Fe6InSb (space group P4/mmm, #123), (001) in-plane biaxial strain of +3.6% by DFT (PBEsol) => ε⊥ (normal to the (001) plane) -5.566 %
Rh3Ni3Cu2Al8 (space group P4/mmm, #123) by PET-OMat-S (machine-learned potential) => lowest ω_opt(Γ) (< 0 if imaginary) 91.65 cm-1